dried a-SiO₂ slab with a free OH coverage of 1.4 nm⁻² and strained Si exposed at the surface, O atom (in CO; bonded to C) of reacted CO (inserted into a surface Si-O bond), 0.69 nm⁻² coverage
functional: r2SCAN on r2SCAN+rVV10 geometries
remark: one small patch, and a learned potential made the glass; the surface is metastable, as it has a lower form; other products may be lower
ground-state partial charge on O from Bader analysis: -1.15 e
Bader charge on O in the core-hole state, including the charge of the hole: -0.65 e
increase in the adsorbate's Bader electron population with the core hole (an overestimate of the charge transfer): 0.40